{"compound": "MnLi₂B₅O₁₀", "space_group": "P2₁/c", "method": "r²SCAN+U", "formation energy [eV/atom]": -2.53}
{"compound": "Pb₃SrS₄", "space_group": "R3̄m", "method": "r²SCAN+rVV10", "formation energy [eV/atom]": -1.12}
{"compound": "Ga₂Sr₃O₆", "space_group": "P1̄", "method": "r²SCAN", "formation energy [eV/atom]": -2.58}
{"compound": "Ni₂La₂Ge", "space_group": "Immm", "method": "r²SCAN", "formation energy [eV/atom]": -0.54}
{"compound": "Mo₂MgO₅", "space_group": "Cmcm", "method": "r²SCAN", "formation energy [eV/atom]": -2.15}
{"compound": "GeSiO₄", "space_group": "I4̄", "method": "r²SCAN", "formation energy [eV/atom]": -2.37}
{"compound": "half-Heusler BiIrHf", "method": "r²SCAN+rVV10", "formation energy [eV/atom]": -0.70}
{"compound": "CaCu5-type Fe₅Y", "method": "r²SCAN", "formation energy [eV/atom]": 0.01}
{"compound": "PtZrGe", "space_group": "Pnma", "system": "spin polarization neglected", "method": "HSE06", "formation energy [eV/atom]": -1.17}
{"compound": "MnAg₂SiSe₄", "space_group": "Pmn2₁", "method": "HSE06", "formation energy [eV/atom]": -0.56}
{"compound": "HgAs2O6", "space_group": "P-31m", "method": "r²SCAN", "formation energy [eV/atom]": -1.14}
{"compound": "NbNa₂H₆", "space_group": "I4/mmm", "method": "r²SCAN", "formation energy [eV/atom]": -0.21}